| compound | symmetry | method | result |
|---|---|---|---|
| Er₅Co₂Te₂ | Cmcm, no. 63 | r²SCAN | average Bader volume of Er 19.3 Å³; average Bader volume of Co 22.1 Å³; average Bader volume of Te 37.7 Å³ |
| TiCo₂Cu | Fm3̄m, no. 225 | r²SCAN | average Bader volume of Ti 9.4 Å³; average Bader volume of Co 13.4 Å³; average Bader volume of Cu 12.4 Å³ |
| Mg8PdSi2 | C2/m | r²SCAN | average Bader volume of Mg 8.1 Å³; average Bader volume of Pd 56.1 Å³; average Bader volume of Si 46.7 Å³ |
| rutile vanadium dioxide | P4₂/mnm, no. 136 | r²SCAN+U | average Bader volume of V 6.8 Å³; average Bader volume of O 11.3 Å³ |
| Ba₂Zn₄In₃Ge | P4̄m2, no. 115 | r²SCAN | average Bader volume of Ba 27.6 Å³; average Bader volume of Zn 20.8 Å³; average Bader volume of In 27.4 Å³; average Bader volume of Ge 26.6 Å³ |
| Sr₂Pt₃Al₉ | C2/c, no. 15 | r²SCAN | average Bader volume of Sr 17.0 Å³; average Bader volume of Pt 37.8 Å³; average Bader volume of Al 11.1 Å³ |
| Li3AmAs2 | P-3m1 | r²SCAN | average Bader volume of Li 3.6 Å³; average Bader volume of Am 22.4 Å³; average Bader volume of As 38.0 Å³ |
| NaCaGdF₆ | P3, no. 143 | r²SCAN | average Bader volume of Na 8.4 Å³; average Bader volume of Ca 11.0 Å³; average Bader volume of Gd 13.2 Å³; average Bader volume of F 13.2 Å³ |